AgTaW<sub>2</sub> (space group Fm-3m) by OFR2 -> formation energy 0.64 eV/atom
Ca2ZrO4 (space group I4/mmm) by PBEsol -> formation energy -3.15 eV/atom
AlCuPt<sub>3</sub>Ti (space group Amm2) by r2SCAN -> formation energy -0.77 eV/atom
CoIrMnV (space group Pmmm) by PBEsol -> formation energy -0.31 eV/atom
Cd<sub>3</sub>Hg<sub>2</sub>S<sub>8</sub>Zn<sub>3</sub> (space group P3m1) by BEEF-vdW (remark: doubtful: it includes the strain energy of another functional's geometry) -> formation energy -0.56 eV/atom
Hf<sub>2</sub>Pt<sub>3</sub>SSe<sub>9</sub> (space group Cm) by rev-vdW-DF2 -> formation energy -0.75 eV/atom
Co<sub>4</sub>Ni<sub>4</sub>Pt (space group I4/mmm) by PBEsol -> formation energy -0.04 eV/atom
La2Cu3ZnSn4 (space group P-4m2) by PBEsol -> formation energy -0.51 eV/atom
C<sub>2</sub>OTi<sub>3</sub> (space group C2/m) by PBEsol -> formation energy -1.60 eV/atom
Hf<sub>3</sub>Y<sub>4</sub> (space group I4/mmm) by LDA -> formation energy 0.11 eV/atom
CdMg<sub>2</sub>S<sub>4</sub>Zn (space group P3m1), P3m1-type order, 30% pairs of dissimilar atoms by SevenNet-l3i5 (machine-learned potential) -> formation energy -1.06 eV/atom
CuGeILa (space group R-3m) by r2SCAN+D3(BJ) -> formation energy -0.95 eV/atom
hexagonal SeZn, wurtzite-type initial configuration by r2SCAN -> formation energy -0.84 eV/atom; vs experiment: SeZn (F-43m): formation enthalpy = -163 kJ/mol (298 K)
AuBaScSe<sub>3</sub> (space group P2<sub>1</sub>/m) by MS1 (remark: doubtful: it includes the strain energy of another functional's geometry) -> formation energy -1.50 eV/atom
CGaNb<sub>2</sub> (space group R-3m) by r2SCAN-L -> formation energy -0.51 eV/atom
Ga6AsBi5 (space group R3) by PET-OMAD-S (machine-learned potential) -> formation energy 0.02 eV/atom
C<sub>14</sub>H<sub>8</sub>S<sub>2</sub> (space group P2<sub>1</sub>/c) by HSE06+D3(BJ) -> formation energy 0.02 eV/atom
CsLiCdF6 (space group P-31c) by PET-MAD-S 1.6 (machine-learned potential) -> formation energy -2.12 eV/atom
Sc2SbSe (space group R-3m) by HSE06 (remark: doubtful: it includes the strain energy of another functional's geometry) -> formation energy -1.43 eV/atom
Al<sub>2</sub>TiW<sub>2</sub> (space group P4/mbm) by r2SCAN+SOC -> formation energy -0.07 eV/atom
B<sub>2</sub>GeMn<sub>2</sub> (space group Cmmm) by PET-OMat-S (machine-learned potential) -> formation energy -0.19 eV/atom
MgBe4SSe4 (space group R3m) by PET-OMat-S (machine-learned potential) -> formation energy -0.87 eV/atom
CrIn<sub>2</sub>S<sub>2</sub>Se<sub>2</sub> (space group Imma), ferromagnetic order by PBEsol -> formation energy -0.52 eV/atom
BiCu<sub>3</sub>Te<sub>4</sub> (space group I-42m) by LDA (remark: doubtful: it includes the strain energy of another functional's geometry) -> formation energy 0.00 eV/atom
Ni3Al3Si (space group R-3m) by PET-OMat-S (machine-learned potential) -> formation energy -0.49 eV/atom
Al<sub>5</sub>As<sub>7</sub>PSb<sub>3</sub> (space group R3m) by MACE-MPA-0 (machine-learned potential) -> formation energy -0.21 eV/atom
LiZn$_2$AlSe$_4$ (space group I-4, no. 82) by HSE06 -> formation energy -1.05 eV/atom
CrN<sub>4</sub>V<sub>2</sub>W (space group P-6m2), P-6m2-type order, 9% pairs of dissimilar atoms by SevenNet-0 (machine-learned potential) -> formation energy -0.72 eV/atom
Tl3NaS2 (space group P-4m2) by r2SCAN -> formation energy -0.49 eV/atom
Cr<sub>7</sub>Si (space group Pm-3) by RPA@r2SCAN -> formation energy -0.07 eV/atom
AsMn<sub>2</sub>PPt<sub>10</sub> (space group I4/mmm), ferromagnetic order by PBEsol -> formation energy -0.34 eV/atom
AgBa<sub>2</sub>CoN (space group P4/mmm) by LDA (remark: doubtful: it includes the strain energy of another functional's geometry) -> formation energy -0.45 eV/atom